With DFT-r2SCAN, we obtain for CuY2RbS4 (Cmcm) (at a temperature of 300 K) an a-axis κ_ph within one 100 nm crystallite of 3.2 W/m·K, a b-axis lattice thermal conductivity of a single 100 nm grain of 1.5 W/m·K and a lattice thermal conductivity κ_L of an individual 100 nm crystallite along the c axis of 1.7 W/m·K. With r²SCAN+rVV10, we obtain for Ga2TeS2 (I41md) (at a temperature of 600 K) a lattice thermal conductivity along the a axis of 2.0 W/m·K, a phonon thermal conductivity along b of 2.0 W/m·K and a lattice thermal conductivity along the c axis of 2.2 W/m·K. With HSE06 with spin–orbit coupling, we obtain for Bi2O2Te (I4/mmm) a thermopower S (undoped, a direction, 300 K) of 36 μV K⁻¹, a thermopower S (undoped, a direction, 600 K) of 17 μV K⁻¹, a thermopower S (undoped, a direction, 900 K) of 4 μV K⁻¹, an intrinsic Seebeck coefficient along the c axis at 300 K of -207 μV K⁻¹, an intrinsic Seebeck coefficient along the c axis at 600 K of -186 μV K⁻¹ and an intrinsic Seebeck coefficient along the c axis at 900 K of -179 μV K⁻¹. With r²SCAN+rVV10, we obtain for ThCs2Cl6 (P-3m1) a one-dimensional rms displacement of Cs atoms at 298 K of 0.169 Å, a one-dimensional rms displacement of Th atoms at 298 K of 0.129 Å and a one-dimensional rms displacement of Cl atoms at 298 K of 0.182 Å. Calculations on Au3SrGe (P4/nmm) with DFT-r2SCAN yield a √⟨u_c²⟩ of Sr at 298 K of 0.141 Å, a root mean square atomic displacement (Sr, ⊥ c, 298 K) of 0.107 Å, a √⟨u_c²⟩ of Au at 298 K of 0.112 Å, a root mean square atomic displacement (Au, ⊥ c, 298 K) of 0.194 Å, a √⟨u_c²⟩ of Ge at 298 K of 0.097 Å and a root mean square atomic displacement (Ge, ⊥ c, 298 K) of 0.109 Å. Calculations on La3Sb5O12 (I-43m) with DFT-r2SCAN yield a one-dimensional rms displacement of La atoms at 298 K of 0.084 Å, a one-dimensional rms displacement of Sb atoms at 298 K of 0.085 Å and a one-dimensional rms displacement of O atoms at 298 K of 0.101 Å. Calculations on electrons as charge carriers in GaCuTeS (Cc) with r²SCAN with spin–orbit coupling yield a maximum S²σ/τ at 300 K for abs(S) ≥ 100 μV/K of 1.4 ×10¹⁰ W/(m K² s) and a maximum S²σ/τ at 600 K for abs(S) ≥ 100 μV/K of 21 ×10¹⁰ W/(m K² s). Calculations on valence-band holes in monoclinic β-MoO3 with HSE06 with spin–orbit coupling yield a Seebeck coefficient at 600 K and a carrier concentration of 1e+18 cm⁻³ of 812 μV K⁻¹, a Seebeck coefficient at 600 K and a carrier concentration of 1e+19 cm⁻³ of 614 μV K⁻¹, a Seebeck coefficient at 600 K and a carrier concentration of 1e+20 cm⁻³ of 416 μV K⁻¹ and a Seebeck coefficient at 600 K and a carrier concentration of 1e+21 cm⁻³ of 217 μV K⁻¹.